According to DFT (r2SCAN), the (001) MoGe₂O₆ surface (C2/c, no. 15) (slab thickness = 10.6 Å) has a maximum spin magnetic moment on a single atom of 0.519 μ_B.

At the hybrid DFT (HSE06) level, Sr at the Ca position (Sr_Ca) (next to 10 Ag and 8 Zn) in Ca₂Ag₅Zn₅ (Pmmm, no. 47) (site fraction 1/4) (remark: doubtful: it includes the strain energy of another functional's geometry) shows a substitution energy E_sub of 0.03 eV.

At the DFT (LDA) level, a neutral Se vacancy (V_Se) (next to 3 Pt) in TaPtS₂Se₂ (P3m1, no. 156) (24-atom cell, chemical potentials of the pure elements) (remark: doubtful: it includes the strain energy of another functional's geometry) shows a defect formation enthalpy ΔHf of 1.79 eV.

According to HISS, the (110) surface of Co3PdNi2 (P4/mmm) (3.5 Å film) (remark: doubtful: it includes the strain energy of another functional's geometry) has a surface energy σ of 1.24 J m⁻².

According to DFT (r2SCAN), C at the N position (C_N) in Ga₄NP₂As (Cm, no. 8) (site fraction 1/4) has a substitution energy E_sub of 1.78 eV.

At the DFT (PBEsol) level, La2PdCu3As4 (P-4m2) shows an electronic DOS in a window of about ±0.4 eV centered on the Fermi energy of 0.302 states/eV per atom.

According to WC, a neutral Co vacancy (V_Co) in B2 CoFe (supercell size: 32 atoms) has an electronic DOS in a window of about ±0.4 eV centered on the Fermi energy of 0.820 states/eV per atom, a spin polarization near EF of -62.21 %, a net spin magnetisation per cell of 70.49 μ_B and a maximum spin magnetic moment on a single atom of 2.842 μ_B.

According to HSE12s, the (10-10) surface of Pd6Ge2S (P-62m) (12.0 Å film) (remark: doubtful: it includes the strain energy of another functional's geometry) has a surface energy σ of 1.28 J m⁻².

According to HSE12s, the (001) Ca₅Au₂ surface (C2/c, no. 15) (slab thickness = 7.6 Å) has an electronic DOS in a window of about ±0.2 eV centered on the Fermi energy of 0.594 states/eV per atom.

According to hybrid DFT (HSE06), a neutral Sn vacancy (V_Sn) (14-fold site) in Nb₄Sn₃ (I4/mmm, no. 139) (supercell size: 35 atoms) has an electronic DOS in a window of about ±0.4 eV centered on the Fermi energy of 0.495 states/eV per atom.

At the hybrid DFT (HSE06) level, a neutral In vacancy (V_In) (site 2 of 2) in Sc₄In₂AlN₇ (Cm, no. 8) (supercell size: 42 atoms) (remark: doubtful: the moment doesn't fit the electron count, so bands are partly filled on this k-mesh) shows a theoretical widest gap in the density of states around EF of 1.315 eV, a theoretical occupied-unoccupied gap of 0.000 eV, a net spin magnetisation per cell of 2.75 μ_B and a maximum spin magnetic moment on a single atom of 0.454 μ_B.

At the MACE-MPA-0 (machine-learned potential) level, Sc₅Fe (C2/m, no. 12) shows a lowest q = 0 optical phonon frequency ν_opt (minus sign if imaginary) of 105.5 cm-1.

According to DFT (PBEsol), Nb₄RhPt₃ (P4/mmm, no. 123) has a bulk modulus B0 of 253 GPa.

According to DFT (r2SCAN), La₇Bi₃N₂ (Cmmm, no. 65) has a volume per atom of 28.1 Å3/atom.

At the DFT (r2SCAN) level, ScGeSe (P4/nmm, no. 129) shows a volume per atom of 19.6 Å3/atom.

At the PET-MAD-S 1.6+D3(BJ) (machine-learned potential) level, Sc₃Ag₃Te₄Se₂ (C2/m, no. 12) shows a volume per atom of 24.4 Å3/atom.

According to HSE12s, the (100) Co₂WSi₂ surface (I4/mmm, no. 139) (slab thickness = 3.5 Å) has a theoretical energy gap of 0.00 eV.

At the vdW-DF3-opt2 level, IrRhSn (Pnma, no. 62) (remark: doubtful: it includes the strain energy of another functional's geometry) shows a formation energy from the elements of -0.15 eV per atom.

At the hybrid DFT (HSE06) level, the (101) ordered Rb₂S₀.₅Se₀.₅ surface (P4/mmm, no. 123) (slab thickness = 13.5 Å) shows a theoretical energy gap of 2.53 eV.

At the DFT (r2SCAN) level, ordered Sc₀.₅In₀.₅N (P3m1, no. 156) shows a lattice constant a of 3.566 Å and a unit cell dimension c of 10.79 Å.

According to DFT (PBEsol), N at the S position (N_S) in ordered YTe₀.₅S₀.₅ (P6₃/mmc, no. 194) (site fraction 1/8) has a substitution energy E_sub of 1.32 eV.

According to hybrid DFT (HSE06), ZnWO4 (P2/c) has a theoretical widest gap in the density of states around EF of 4.415 eV and a theoretical occupied-unoccupied gap of 4.415 eV.

According to vdW-DF, Re at the Cu position (Re_Cu) in stannite Cu₂ZnSiTe₄ (I4̄2m, no. 121) (site fraction 1/10) (remark: doubtful: it includes the strain energy of another functional's geometry) has a substitution energy E_sub of 3.72 eV.

According to DFT (r2SCAN), the (112̄0) NiBiTe surface (P3m1, no. 156) (slab thickness = 4.0 Å) has a workfunction of 4.67 eV.